With LAK on r2SCAN geometries, we obtain for α-Ga2O3 (R-3c) with a 3.12% Mo fraction on the Ga sublattice (1.3×10²¹ cm⁻³) (periodic neutral impurities, r2SCAN lattice of the undoped host, spin-orbit coupling neglected) (remark: not checked against measurements) a calculated mean energy of the majority-spin in-gap impurity band above the valence band maximum of 2.71 eV, a calculated bottom of the majority-spin impurity band in the band gap, measured from the valence band maximum of 2.66 eV, a calculated in-gap IB maximum, E_max − Ev (majority spin) of 2.80 eV, an in-gap impurity band filling (majority spin) of 100 %, a fraction of the majority-spin in-gap impurity band localized on Mo of 79 % and a combined contribution of the sites adjacent to the Mo dopant to the spin-majority defect band in the gap of 13 %.
With r2SCAN on r2SCAN+rVV10 geometries, we obtain for hexagonal 2H-MoTe2 (P63/mmc) with Mo sites 4.17% occupied by Sn (5.4×10²⁰ dopants/cm³) (bulk layered compound, periodic impurities in the neutral charge state, lattice vectors from r2SCAN+rVV10 before doping, SOC off) (remark: not checked against measurements) a calculated mean energy of the majority-spin in-gap impurity band above the valence band maximum of 0.81 eV, a calculated bottom of the majority-spin impurity band in the band gap, measured from the valence band maximum of 0.63 eV, a calculated in-gap IB maximum, E_max − Ev (majority spin) of 0.90 eV, an in-gap impurity band filling (majority spin) of 0.0 %, a fraction of the majority-spin in-gap impurity band localized on Sn of 0.0 % and a combined contribution of the sites adjacent to the Sn dopant to the spin-majority defect band in the gap of 2 %.
With TASK on r2SCAN geometries, we obtain for Ge-substituted InAlP2 (P-4m2, 6.25% of In atoms replaced, dopant density 6.8×10²⁰ cm⁻³) (ordered alloy phase, periodic dopants in the neutral charge state, undoped r2SCAN lattice vectors, spin-orbit effects omitted) (remark: not checked against measurements) a calculated mean energy of the majority-spin in-gap impurity band above the valence band maximum of 1.89 eV, a calculated bottom of the majority-spin impurity band in the band gap, measured from the valence band maximum of 1.75 eV, a calculated in-gap IB maximum, E_max − Ev (majority spin) of 1.97 eV, an in-gap impurity band filling (majority spin) of 99 %, a fraction of the majority-spin in-gap impurity band localized on Ge of 29 % and a combined contribution of the sites adjacent to the Ge dopant to the spin-majority defect band in the gap of 45 %.
With DFT-r2SCAN, we obtain for C-substituted GaAlAs2 (P-4m2, 6.25% of Al atoms replaced, dopant density 6.8×10²⁰ cm⁻³) (ordered alloy phase, periodic dopants in the neutral charge state, undoped r2SCAN lattice vectors, spin-orbit effects omitted) (remark: not checked against measurements) a calculated mean energy of the majority-spin in-gap impurity band above the valence band maximum of 1.07 eV, a calculated bottom of the majority-spin impurity band in the band gap, measured from the valence band maximum of 0.71 eV, a calculated in-gap IB maximum, E_max − Ev (majority spin) of 1.18 eV, an in-gap impurity band filling (majority spin) of 89 %, a fraction of the majority-spin in-gap impurity band localized on C of 21 % and a combined contribution of the sites adjacent to the C dopant to the spin-majority defect band in the gap of 36 %.
With TASK on r2SCAN geometries, we obtain for Si:Mn (Fd-3m, 3.12 at.% substitutional, N_Mn = 1.5×10²¹ cm⁻³) (periodic neutral impurities, r2SCAN lattice of the undoped host, spin-orbit coupling neglected) (remark: not checked against measurements; its carriers are neither clearly free nor bound; the valence band edge is ill-defined) a calculated mean energy of the majority-spin in-gap impurity band above the valence band maximum of 0.38 eV, a calculated bottom of the majority-spin impurity band in the band gap, measured from the valence band maximum of 0.04 eV, a calculated in-gap IB maximum, E_max − Ev (majority spin) of 0.89 eV, an in-gap impurity band filling (majority spin) of 11 %, a fraction of the majority-spin in-gap impurity band localized on Mn of 26 % and a combined contribution of the sites adjacent to the Mn dopant to the spin-majority defect band in the gap of 30 %.
With LAK on r2SCAN geometries, we obtain for Sn-doped AlN (P63mc, 1.39% of Al sites substituted, 6.7×10²⁰ cm⁻³) (periodic neutral impurities, r2SCAN lattice of the undoped host, spin-orbit coupling neglected) (remark: not checked against measurements) a calculated mean energy of the majority-spin in-gap impurity band above the valence band maximum of 3.83 eV, a calculated bottom of the majority-spin impurity band in the band gap, measured from the valence band maximum of 3.75 eV, a calculated in-gap IB maximum, E_max − Ev (majority spin) of 3.85 eV, an in-gap impurity band filling (majority spin) of 100 %, a fraction of the majority-spin in-gap impurity band localized on Sn of 32 % and a combined contribution of the sites adjacent to the Sn dopant to the spin-majority defect band in the gap of 53 %.
Calculations on hexagonal 2H-MoS2 (P63/mmc) with S sites 2.08% occupied by Cl (7.7×10²⁰ dopants/cm³) (bulk layered, fixed cell of the undoped crystal (r2SCAN+rVV10), periodic neutral dopants, mirror-only m site, SOC excluded) with r2SCAN on r2SCAN+rVV10 geometries (remark: not checked against measurements; another form is close in energy, and other methods may prefer it) yield a calculated mean energy of the majority-spin in-gap impurity band above the valence band maximum of 0.65 eV, a calculated bottom of the majority-spin impurity band in the band gap, measured from the valence band maximum of 0.52 eV, a calculated in-gap IB maximum, E_max − Ev (majority spin) of 0.70 eV, an in-gap impurity band filling (majority spin) of 100 %, a fraction of the majority-spin in-gap impurity band localized on Cl of 10 % and a combined contribution of the sites adjacent to the Cl dopant to the spin-majority defect band in the gap of 62 %.
With LAK on r2SCAN geometries, we obtain for ZnSe:Sb (F-43m, N_Sb = 6.9×10²⁰ cm⁻³, 3.12% of Se sites) (neutral impurities periodically arranged on sites of -43m symmetry, undoped crystal's r2SCAN cell dimensions, no spin-orbit interaction) (remark: not checked against measurements; another form is close in energy, and other methods may prefer it; its carriers are neither clearly free nor bound; the valence band edge is ill-defined) a calculated mean energy of the majority-spin in-gap impurity band above the valence band maximum of 0.22 eV, a calculated bottom of the majority-spin impurity band in the band gap, measured from the valence band maximum of 0.11 eV, a calculated in-gap IB maximum, E_max − Ev (majority spin) of 0.33 eV, an in-gap impurity band filling (majority spin) of 100 %, a fraction of the majority-spin in-gap impurity band localized on Sb of 33 % and a combined contribution of the sites adjacent to the Sb dopant to the spin-majority defect band in the gap of 15 %.